Computed values

When Zr₂Co₂Sn in Cmmm is calculated with PBEsol, the elastic Debye temperature is 322.2 K.
We ran PBEsol on CuAuGa₂S₄ in I4̄ and found that its elastic Debye temperature is 268.9 K.
When ordered Na₀.₂₅K₀.₇₅Br in Cmmm is calculated with MACE-MPA-0 (machine-learned potential), the elastic Debye temperature is 172.1 K.
When V2CuC in R3m is calculated with PBEsol, the elastic Debye temperature is 447.8 K.
When CaWS₄ in I4₁/a is calculated with PBEsol, the elastic Debye temperature is 208.6 K.
When CdP₂O₆ in P3̄1m is calculated with PBEsol, the elastic Debye temperature is 645.2 K.
We ran PBEsol on Ba₂WO₅ in C2/c and found that its elastic Debye temperature is 317.9 K.
When ordered Mg₀.₅Cd₀.₅O in I4̄2d is calculated with SevenNet-0 (machine-learned potential), the elastic Debye temperature is 350.1 K.
When PtPdIn in C2/m is calculated with HSE06, the elastic Debye temperature is 256.3 K.
When Hf₃ZrCN₃ in Pmmm is calculated with PBEsol, the elastic Debye temperature is 562.3 K.
When Ga₂AlSbAs₂ in Cm is calculated with PET-OMat-S (machine-learned potential), the elastic Debye temperature is 305.2 K.
When Rb₃TlCl₄ in I4/mmm is calculated with PBEsol, the elastic Debye temperature is 154.5 K.
When BeMgSn2P4 in I-42m is calculated with rVV10, the elastic Debye temperature is 372.0 K.
We ran PBEsol on HfTiCu in I4mm and found that its elastic Debye temperature is 322.6 K.
We ran PBEsol on NaBe4P3 in R-3m and found that its elastic Debye temperature is 652.1 K.
We ran r2SCAN on ZrAu in P4/nmm and found that its elastic Debye temperature is 275.8 K.